Calculated properties

Au4AtCl3 [Cmm2, orthorhombic]; r2SCAN+rVV10; effective mass of electrons 0.82 m_0
SrAg2Al [P63/mmc]; DFT-r2SCAN; absorption cross section per unit volume of a small sphere in water from 400 to 700 nm 48 μm²/μm³; absorption cross section per unit volume of a small sphere in water from 700 to 1350 nm 4.6 μm²/μm³
Ba2MgAu3In4 [P-4m2, tetragonal]; DFT-r2SCAN; Re(ε) at 633 nm -8.6; Im(ε) at 633 nm 16
CsCrP2SeS6 [C2]; r2SCAN+rVV10; atomic volume 25.7 Å³/atom
LaIrZn3 [Cmcm]; DFT-r2SCAN; wavelength of the reflectance dip 480 nm; dip reflectance 48 %
MnCrVSe4 [Cm]; DFT-r2SCAN; DOS(E_F) 0.34 per eV per atom
BiCu3Ni4O12 [Im-3, cubic]; r2SCAN+U; shortest Cu–O distance 1.85 Å; shortest Ni–O distance 1.95 Å; shortest Bi–O distance 2.58 Å
Cs2MgSnS4 [I-4, tetragonal]; DFT-HSE06; computed E_g 3.64 eV